Simulation summary

formula & space group & method & result \\
\hline
rhombohedral NiCu4Al2 & #160 & r2SCAN & lattice parameter along the a axis 2.645 Å; c-axis length 42.45 Å; crystallographic density Dx 7.108 g cm⁻³; mean NN distance 2.510 Å; minimum nearest-neighbour distance 2.433 Å \\
Ta8Nb3 & C2/m & PBEsol & cell volume per atom 18 Å^3/atom \\